* gas-phase reaction AsF2 → AsF + F: PBE0-D3(BJ) As-F internuclear distance to the outgoing ligand in the undissociated reactant 1.729 Å, total WMBO to the leaving ligand 0.78, relaxed force constant of the dissociating bond 431 N/m, QTAIM charge of the leaving ligand in the reactant -0.68 e, electronic dissociation energy to frozen fragments 441 kJ mol⁻¹
* gas-phase reaction AsFCl2 → AsCl2 + F: PBE0-D3(BJ) As-F internuclear distance to the outgoing ligand in the undissociated reactant 1.729 Å, total WMBO to the leaving ligand 0.70, relaxed force constant of the dissociating bond 413 N/m, QTAIM charge of the leaving ligand in the reactant -0.68 e, electronic dissociation energy to frozen fragments 432 kJ mol⁻¹